Computed values

Compound & Space group & System & Theory & Result \\
\hline
HfO3 & Cmcm & +1% biaxial strain in the (010) plane & LDA & energy difference ΔE with respect to the unstrained lattice 2.326 meV atom⁻¹; average in-plane stress (σ$_{xx}$ + σ$_{yy}$)/2 (tensile > 0) 3.330 GPa \\
orthorhombic ZnPb$_3$S$_4$ & Pmm2 & - & MS0 & CBM effective mass 0.25 m₀ \\
C28H22O2S4 & P21/c & at 1.5 GPa & LDA & hole effective mass (harmonic mean over directions) 1.338 m₀ \\
hexagonal NaKRbP & P6$_3$mc & - & r2SCAN & lowest zone-center optical phonon frequency (negative if imaginary) 53.62 cm^-1 \\